Calculated properties

rev-vdW-DF2//r²SCAN+rVV10 gives HCOOH adsorbed on a bare GaN(10-10) slab (coverage 1.01 per nm², intact) (remark: not checked against measurements; at best metastable, as a reacted form is lower in r2SCAN+rVV10) an E_ad (negative values indicate attraction to the surface) of -1.52 eV.